Computed values

DFT (LDA) run on zinc-blende aluminum arsenide in F-43m finished: electron effective mass = 0.31 electron masses; vs expt.: electron mass = 0.71 m_e (density-of-states, X minimum)
PBE+D3+SOC run on ordered GaAs0.75P0.25 in Cm, biaxially strained by -2% in the (001) plane finished: hole mass (harmonic mean over directions) = 0.145 m_e
GW (G0W0@PBE) run on ordered Ge0.25Si0.75O2 in Immm finished: computed smallest direct gap = 6.587 eV
DFT (PBE) run on ordered Hf0.75Zr0.25SeTe, 2D slab, biaxially strained in plane by +1.5% finished: mean distance to the nearest neighbour = 2.763 Å, height between the outermost atoms = 3.308 Å, shortest distance from Se to its first shell of neighbours = 2.682 Å, longest distance from Se to its first shell of neighbours = 2.711 Å
DFT (PBE) run on La3AgSiS7 in P63, biaxially strained by -1% in the (0001) plane finished: lattice constant a = 10.38 Å, lattice constant c = 5.885 Å, density = 4.695 g/cm³, mean distance to the nearest neighbour = 2.435 Å, shortest distance from La to its first shell of neighbours = 2.913 Å, longest distance from La to its first shell of neighbours = 3.727 Å; vs expt.: unstrained La3AgSiS7 (hexagonal, P63): a = 10.39 Å
DFT (r2SCAN) run on Fe4Co3Ni in P4/mmm, P4/mmm ordering, 33% unlike pairs finished: density of states within about 0.4 eV of the Fermi level = 0.664 states/eV per atom, spin polarisation near the Fermi level = -57.49 %, largest spin moment on one atom = 3.050 μB
rigid-ion Morse (force field) run on ordered Sn0.25Ge0.75O2 in Immm, uniaxially strained by +1.6% along [010] finished: volume = 10 Å³ per atom
DFT (PBEsol) run on β′-NbRu, at a pressure of 10 GPa (remark: doubtful: the average over energy may be far from the value at the Fermi level itself, and can even change the other way) finished: density of states within about 0.2 eV of the Fermi level = 1.117 states/eV per atom
DFT (PBE) run on SiCO4 in P21, biaxially strained by +1.6% in the (010) plane finished: volume = 11 Å³ per atom
DFT (PBEsol) run on Na2Cd3Se4 in P-43m finished: volume = 28 Å³ per atom
DFT (r2SCAN) run on WSSe in P-6m2 (remark: doubtful: it includes the strain energy of another functional's geometry) finished: formation energy = -0.8 eV per atom
DFT (PBEsol) run on zinc-blende gallium(III) arsenide in F-43m, at a pressure of 3 GPa finished: electron effective mass = 0.04 electron masses; vs expt.: GaAs (F-43m) at ambient pressure: electron mass = 0.067 m_e (bulk)
PW91 run on NbWO4 in Cmmm, biaxially strained by +2% in the (001) plane finished: density of states within about 0.2 eV of the Fermi level = 0.515 states/eV per atom
DFT (r2SCAN) run on ordered PdSe0.5Te0.5, 2D slab, at the lattice parameters of Ni2SeTe finished: density of states within about 0.2 eV of the Fermi level = 0.624 states/eV per atom
GFN1-xTB (tight binding) run on ordered In0.2Ga0.8As in Imm2 finished: bulk modulus = 59 GPa
PW91 run on half-Heusler MnPtSn in F-43m finished: magnetic moment = 1.2 μB per atom; vs expt.: saturation moment per atom = 1.17 μB (C1b)
DFT (PBE) run on LaScSe3 in P3m1 finished: formation energy = -1.7 eV per atom
HSE06@PBE run on YInGa2O6 in R3 finished: computed band gap = 3.7 eV
DFT (r2SCAN) run on SiGe5N8 in Pm, +1.5% biaxial strain in the (001) plane finished: computed smallest direct gap = 2.841 eV
optB88-vdW run on Ta2NbMoC4 in R3m finished: density of states within about 0.2 eV of the Fermi level = 0.400 states/eV per atom
DFT (PBE) run on calcium fluoride (CaF2) in Fm-3m, biaxially strained by +0.5% in the (111) plane finished: hole mass (harmonic mean over directions) = 1.859 m_e, energy relative to the unstrained cell = 0.260 meV/atom, mean in-plane stress, positive in tension = 0.589 GPa
DFT (PBE) run on AlBiO4 in P3121 finished: density = 4.975 g/cm³, mean distance to the nearest neighbour = 1.817 Å, lattice constant a = 5.302 Å, lattice constant c = 12.34 Å, mean distance from the Bi site to its 4 nearest neighbours = 2.018 Å
DFT (r2SCAN) run on ordered Zr0.25Ti0.75O2 in Immm finished: lattice constant a = 6.084 Å, lattice constant b = 6.568 Å, lattice constant c = 6.636 Å, density = 4.544 g/cm³, mean distance to the nearest neighbour = 1.966 Å
MACE-MPA-0+D3(BJ) (machine-learned potential) run on ordered InGa0.5Al0.5O3 in R3, uniaxially strained by +1.5% along [11-20] finished: volume = 11 Å³ per atom